{"formula": "discandium carbide", "sg": "R3̄m", "xc": "r2SCAN", "remark": "doubtful", "resistivity at 300 K [μΩ cm]": 50.6}
{"formula": "Li₅NCl₂", "sg": "Immm", "xc": "PBEsol", "lowest optical phonon at the zone centre (negative if imaginary) [cm⁻¹]": 124.2, "mean lattice thermal conductivity at 300 K [W/(m K)]": 2.224, "mean lattice thermal conductivity at 300 K with a single isotope of each element [W/(m K)]": 2.242}
{"formula": "RuLiO₃", "sg": "Pmmm", "xc": "PBEsol+DMFT", "largest lasting moment of a d shell in the paramagnet [μB]": 0.964, "largest instantaneous moment of a d shell [μB]": 1.880, "mass enhancement of the quasiparticles": 2.337}
{"formula": "Lu₂Rh₃Ge", "sg": "R3̄m", "xc": "optB88-vdW", "density of states within about 0.2 eV of the Fermi level [states/eV per atom]": 0.570}